With PBEsol, we obtain for TiO2 in the rutile structure with Ti partially replaced by Pb and Ta (1 and 2, respectively, in 8 formula units) (most stable configuration found, fully relaxed cell, monoclinic Cm, parent rutile axes with a ≤ b, monodomain, constant strain, T = 0 K) (remark: the same calculation in r2SCAN+rVV10 missed its lab check; the cell is polar, so this may be a frozen ferroelectric's response; undoped rutile TiO2 comes out much too soft) a dielectric constant along c between fields of ±1 MV/cm of 39.7, a ΔPc at 1 MV/cm (E ∥ c, stiffer sense) of 3.36 μC cm⁻², an energy storage density at 1 MV/cm in the stiffer direction along the c axis of 1.67 J/cm³, an induced polarization at 1 MV/cm in the softer direction along the c axis of 3.50 μC cm⁻² and a stored energy density at 1 MV/cm along c (softer field polarity) of 1.76 J/cm³.